When a $\mathrm{V_{As}}^{×}$ center (site 1 of 3) in rhombohedral Al$_{6}$As$_{3}$GaP$_{4}$ in R3m, No. 160 (42-atom cell) is calculated with r2SCAN (remark: doubtful), the net spin moment of the cell is 1 μB.

We ran PBEsol on V substituting for Cr (6-fold site) in Cr3AgO8 in P-1 (1 in 9) (remark: doubtful: it relaxed to a cell whose proportions differ from the given one's by over 8%) and found that its net spin moment of the cell is 7.722 μB and its largest spin moment on one atom is 2.129 μB.

We ran PBEsol on a $\mathrm{Ag_{Ni}}$ center (site 2 of 4) in tetragonal Fe$_{5}$Mn$_{2}$Ni$_{7}$ in P4/mmm, No. 123 (14.3% Ag) (remark: doubtful) and found that its net spin moment of the cell is 19.29 μB.

We ran EV93 on a $\mathrm{Se_{Ag}}$ center in orthorhombic AgCNS (1 in 8) and found that its net spin moment of the cell is 1 μB and its largest spin moment on one atom is 0.301 μB.